[HSE06 on r²SCAN geometries] a-InGaZnO4 cooled at a rate of 3 × 10¹² K/s, O atom (bonded to 1 In and 3 Zn; to 2 In and 1 Zn without the defect; 2.15 Å from the defect) at an O vacancy holding one H (charge -1; as H on metal; the missing O was bonded to 2 In and 1 Zn; nearest metals Zn at 1.4 Å, Ga at 1.5 Å, In at 2.4 Å, Zn at 2.9 Å and Zn at 3.5 Å) (remark: such values missed their lab check; a learned potential made the glass; metals trap two of the electrons, and in HSE06 such forms are almost never as stable as charge +1): quadrupole coupling C_Q of ¹⁷O = -5.26 MHz
[ωB97M-V//ωB97X-D3(BJ)] gas-phase reaction e + W(C6H6)(CO)2 → C6H6⁺ + W(CO)2 + 2e (remark: not checked against measurements): thermochemical threshold energy at 0 K = 12.63 eV
[HSE06] CuAu-I AlGaAs2, Ru interstitial (Ru_i), atomically ordered alloy: distance from the Ru atom to its nearest neighbour, Al (charge +2) = 2.60 Å, distance from the Ru atom to its nearest neighbour, Ga (charge +1) = 2.57 Å
[ωB97X-D3(BJ)] gaseous VO2Cl⁺, doublet, cation of: chlorodioxovanadium: harmonic wavenumber (mode 1 of 6 in ascending order) = 174 cm-1, harmonic wavenumber (mode 2 of 6 in ascending order) = 222 cm-1, harmonic wavenumber (mode 3 of 6 in ascending order) = 256 cm-1, harmonic wavenumber (mode 4 of 6 in ascending order) = 556 cm-1, harmonic wavenumber (mode 5 of 6 in ascending order) = 665 cm-1, harmonic wavenumber (mode 6 of 6 in ascending order) = 1098 cm-1
[CCSD(T)//PBE0-D3(BJ)] gas-phase reaction P(tBu)Cl2 → PCl2 + tBu: bond dissociation enthalpy at 298 K = 276.8 kJ/mol
[rev-vdW-DF2] C_Te in free-standing monolayer 2H-MoTe2 (remark: not checked against measurements): formation energy when neutral (from graphite and solid Te) = 2.33 eV
[scalar-relativistic Hartree-Fock] pair of neutral C and Ti atoms in vacuum, lowest electronic state found, head-on collision, vs. center-of-mass energy (remark: not checked against measurements): distance of closest approach (at 3 eV) = 1.349 Å, distance of closest approach (at 10 eV) = 1.131 Å, distance of closest approach (at 30 eV) = 0.929 Å, distance of closest approach (at 100 eV) = 0.717 Å, distance of closest approach (at 300 eV) = 0.526 Å, distance of closest approach (at 1000 eV) = 0.3269 Å
[RPBE//r²SCAN+rVV10] initially bare Ir(111), after adsorbing 3.9 F per nm², reaction F(g) → F(surface), 0.76 nm² cell (remark: r2SCAN+rVV10 missed its lab check): mean reaction energy (from zero up to this coverage) = -3.12 eV
[transition-state theory on r²SCAN+rVV10] pristine W(110), reaction TaCl5 → TaCl4* + Cl* at a full inhibitor layer of butanethiol (bound by BuSH → C4H9* + S* + ½ H2; 2.7 per nm²), 1.48 nm² surface unit cell, gas-phase pressure of 10 Pa (remark: not checked against measurements; from a constrained structure, not a true saddle; other bonds change too; the inhibitors move aside, over an unknown barrier; the product can fall back, so it assumes a further step that takes 1 s; the top may be a constrained point on the way into the layer; with estimated vibrations): log10 of the net rate per site in s⁻¹, ignoring competing reactions (250 °C) = -3.8, log10 of the net rate per site in s⁻¹, ignoring competing reactions (400 °C) = -6.1, log10 of the net rate per site in s⁻¹, ignoring competing reactions (550 °C) = -7.5
[r2SCAN] amorphous InGaZnO_x (In/Ga/Zn molar ratio 1/3/2), O atom (bonded to 2 In and 1 Ga; to 3 In and 1 Ga without the defect; 2.74 Å from the defect) at interstitial H (charge -1; as H on metal; nearest metals Zn at 1.9 Å, In at 1.9 Å, Ga at 2.6 Å, In at 2.8 Å and Zn at 2.8 Å) (remark: not checked against measurements; a learned potential made the glass; usually not the lowest form at this charge; includes a lasting rearrangement of the glass; without the cell's charged background, about 0.2 eV higher per unit of positive charge; with the core hole its sign may differ): initial-state O 1s binding-energy shift (relative to its element's mean in the defect-free film) = 0.17 eV, initial-state O 1s binding-energy shift (relative to the same atom without the defect) = 0.13 eV
[HSE06] an O vacancy near the interface of amorphous HfO2 on amorphous InGa3Zn2O8, 5.5 Å into the amorphous HfO2 from interface 2, at a site bonded to 4 Hf (remark: one site in one model): net spin moment (charge state +2) = 0.00 μB, shortest distance across the vacancy, Hf-Hf (charge state +2) = 3.56 Å
[PBE0-D3(BJ)/SMD//B3LYP-D4] Si–N bond cleavage in Si(NH2)2F-NH2 (silicon nitride cluster model) via acid hydrolysis with aqueous H3O⁺, 3 additional explicit water molecules, 1 M etchant, associative mechanism, second alternative to the lowest pathway found (remark: this method missed its lab check; ωB97M-V's Si-N barriers are far below those from measured etch rates): Gibbs energy barrier at 25 °C (largest rise from the reactants or any minimum reached first) = 51.8 kJ/mol
[harmonic transition-state theory on RPBE//rev-vdW-DF2] reaction cyclo[CH2CH2CH2CH2CH2CH2]* → cyclo[CH2CH2CH2CH2CH2CH]* + H* on Mo/N-terminated β-Mo2N(001): log10 of the backward rate constant in s⁻¹ (300 °C, per site at unit coverages) = 6.4, log10 of the reaction probability per collision from the gas (300 °C) = -15.1
[ωB97M(2)//PBE0-D3(BJ)] gas-phase reaction CoBr2 + SiH4 → CoHBr + SiH3Br (remark: not checked against measurements): reaction enthalpy at 298 K = 95.8 kJ/mol
[B2GP-PLYP-D3(BJ)//ωB97X-D3(BJ)] the gas-phase dissociative ionization e⁻ + GaH2(OtBu) → GaH2 + OtBu⁺ (rearranged) + 2 e⁻ (remark: not checked against measurements): thermochemical threshold energy at 0 K = 10.00 eV
[scalar-relativistic r²SCAN] an isolated pair of neutral He and La atoms, lowest electronic state found: energy of the next electron configuration found above the lowest (0.9 Å apart) = 0.91 eV, energy of the next electron configuration found above the lowest (1 Å apart) = 0.84 eV, energy of the next electron configuration found above the lowest (1.1 Å apart) = 0.74 eV, energy of the next electron configuration found above the lowest (1.2 Å apart) = 0.63 eV, energy of the next electron configuration found above the lowest (1.3 Å apart) = 0.52 eV, energy of the next electron configuration found above the lowest (1.4 Å apart) = 0.60 eV
[DD-PBE0 on HSE06 geometries] wurtzite GaN in P63mc, Si on Ga's site next to a vacancy of Ga, charge 0, spin 1, about C1 symmetry, nucleus: Ga with 4 N at 1.91 to 1.99 Å, 5.15 Å from the atom with the most spin (remark: the ground state is unsure; the isotropic part lacks core polarization): isotropic ⁶⁹Ga hyperfine coupling a = -52.1 MHz, axial ⁶⁹Ga hyperfine coupling b (A∥ = a + 2b) = 0.49 MHz
[r²SCAN+rVV10] Au_4 cluster on monolayer WSe2, energetically best mounded or standing shape: shortest Au-Au distance within the cluster = 2.52 Å, shortest distance to a surface Se atom = 2.39 Å, net Bader charge on the cluster = -0.26 e, net Hirshfeld spin moment on the cluster = 0.0 μB, adhesion energy against the free cluster frozen in this shape (positive if bound) = 2.50 eV
[r²SCAN with spin–orbit coupling + Boltzmann transport with a constant mean free path] Pt7Li in Fm-3m, cubic, cell and coordinates from the r²SCAN meta-GGA (remark: not checked against measurements): transverse orbital magnetoresistance Δρ/ρ (averaged over three axes, with field times mean free path at 100 T nm) = 2.4 %, transverse orbital magnetoresistance Δρ/ρ (averaged over three axes, with field times mean free path at 1000 T nm) = 53 %, longitudinal orbital magnetoresistance Δρ/ρ (averaged over three axes, with field times mean free path at 100 T nm) = 1.5 %, longitudinal orbital magnetoresistance Δρ/ρ (averaged over three axes, with field times mean free path at 1000 T nm) = 38 %
[HSE06 (relaxed in HSE06)] fluorine interstitial (F_i) in amorphous Ga-Zn oxide with Ga:Zn = 1:1, fluoride bridging three Zn atoms when the charge is -1, Zn–F bonds 1.95 Å, 1.97 Å and 2.43 Å long, E_F at the conduction band bottom, F chemical potential taken from ½F2 (remark: a learned potential made the glass; not checked against measurements; one site in one model): formation energy (charge -1) = -3.75 eV
[RPBE-D3//r²SCAN+rVV10] CH4 adsorbed on α-cristobalite SiO2(101) with 4.9 single silanols per nm², coverage 0.61 per nm², intact (remark: the same calculation in r2SCAN+rVV10 missed its lab check): adsorption energy (negative if bound) = -0.15 eV
[harmonic transition-state theory on r²SCAN+rVV10//rev-vdW-DF2] the reaction C2H4* → CH2CH* + H* on Si-terminated PtSi(011) (axes b < a < c) (remark: the same calculation in rev-vdW-DF2 missed its lab check on barriers): log10 of the forward rate constant in s⁻¹ (200 °C) = -4.3, log10 of the forward rate constant in s⁻¹ (300 °C) = -1.3, log10 of the forward rate constant in s⁻¹ (400 °C) = 0.9, log10 of the backward rate constant in s⁻¹ (300 °C, per site at unit coverages) = 0.2, log10 of the reaction probability per collision from the gas (300 °C) = -0.4
[r²SCAN+rVV10//rev-vdW-DF2] the sublimation 1/2 Ru2(C5H4Me)2(CO)4(s) → RuC8H7O2(g), molecular crystal, space group P21/c, 2 formula units per primitive cell (remark: the same calculation in rev-vdW-DF2 missed its lab check on differences between like compounds): static sublimation energy (no vibrations) = 197.3 kJ/mol, sublimation enthalpy at 298 K (estimated as the static energy minus 2RT) = 192.3 kJ/mol
[CCSD(T)//ωB97X-D3(BJ)] gas-phase ion-pair formation e⁻ + SiF(OEt) → SiF⁻ + OEt⁺ (rearranged) + e⁻ (remark: not checked against measurements): thermochemical threshold energy at 0 K = 10.50 eV
[r²SCAN+rVV10] NO/Si(100)-p(2×2), clean surface with buckled dimers, molecular adsorbate, areal density 0.85 nm⁻² (remark: some Bader basins are ill defined): net Bader charge on the adsorbate = -2.36 e
[scalar-relativistic Hartree-Fock] pair of neutral Lu and Bi atoms in vacuum, lowest electronic state found, head-on collision, vs. center-of-mass energy (remark: not checked against measurements; lacks spin-orbit coupling, which matters here): distance of closest approach (at 1 eV) = 2.388 Å, distance of closest approach (at 3 eV) = 2.194 Å, distance of closest approach (at 10 eV) = 1.920 Å, distance of closest approach (at 30 eV) = 1.626 Å, distance of closest approach (at 100 eV) = 1.304 Å
[r²SCAN+rVV10] atomic N adsorbed on 4H-SiC(0001), with one H on each top Si atom, areal density of adsorbates: 1.02 nm⁻² (remark: at best metastable, as a reacted form is lower in r2SCAN+rVV10; a bond of the surface opens): deformation energy of the surface = 4.53 eV, interaction energy of the deformed adsorbate and surface = -6.36 eV, nonlocal dispersion term of the adsorption energy = -0.10 eV, zero-point energy change on adsorption = 0.13 eV, highest harmonic wavenumber of the adsorbate = 1135 cm-1
[ωB97M-V/C-PCM//B3LYP-D4 with no outer waters] 1:1 reaction of aqueous [MoO3F(OH)]²⁻ with dissolved HF yielding [MoO3F2(H2O)]²⁻ (remark: not checked against measurements, and ωB97M-V/SMD's mean absolute error on binding constants is 8.1 log units): log10 of the equilibrium constant at 25 °C = 4.9
[transition-state theory on optB88-vdW//r²SCAN+rVV10] amorphous TiO2 with 4.1 OH per nm², reaction OH* + EtOH → OEt* + H2O (EtOH = ethanol), 1.46 nm² cell, gas at 10 Pa (remark: not checked against measurements; one patch of a glass that a learned potential made): Arrhenius activation energy of desorption of the gaseous product (250 °C) = 0.58 eV, log10 of the rate constant of desorption of the gaseous product in s⁻¹ (250 °C) = 10.4
[LAK + Landauer transport] F at the Σ11 (113)[1-10] STGB in fcc Cu, substitutional solute on the Cu site, 4.72 atoms nm⁻² (remark: the same calculation in r2SCAN missed its lab check on pure metals' clean boundaries; may not be converged): specific resistance added to the clean boundary's = 0.5 fΩ m², specific resistance = 0.567 fΩ m², mean electron reflection probability = 39.1 %, Landauer conductance per area = 0.6892 ×10¹⁵ S/m²
[CCSD(T)//PBE0-D3(BJ)] gas-phase reaction AlMe2(OPh) → AlMe2 + OPh (remark: not checked against measurements): bond dissociation enthalpy at 298 K = 429.5 kJ/mol
[r2SCAN] amorphous InGaZnO_x (In/Ga/Zn molar ratio 2/2/1), O atom (bonded to 2 In and 1 Ga; 3.18 Å from the defect) at interstitial H (charge -1; as a hydroxyl; nearest metals Ga at 2.4 Å, Zn at 2.6 Å, Zn at 2.6 Å, In at 2.8 Å and Ga at 2.9 Å) (remark: such values missed their lab check; a learned potential made the glass; it may ionize in a larger cell; metals trap two of the electrons, and in HSE06 such forms are almost never as stable as charge +1; the sign means little, as η is near 1): quadrupole coupling C_Q of ¹⁷O = 5.48 MHz, field-gradient asymmetry η = 0.99